Computed values

DFT (r2SCAN) gives niobium interstitial in amorphous W<sub>64</sub>B<sub>20</sub>N<sub>16</sub> (relaxed from the largest voids, mean over sites) (remark: not checked against measurements; a learned potential made the glass) a solution energy with bulk niobium as the reference state of -0.18 eV.